We ran HSE06 on r2SCAN+rVV10 geometries on Mg-Si co-doped wurtzite Al0.75Sc0.25N with 8.33% Mg and 8.33% Si on the cation sites (stress-free, single Al28Sc12Si4Mg4N48 special quasirandom structure, lowest-barrier path found without constraints for polarization reversal in 48 formula units) and found that its theoretical band gap (at the transition state) is 3.73 eV.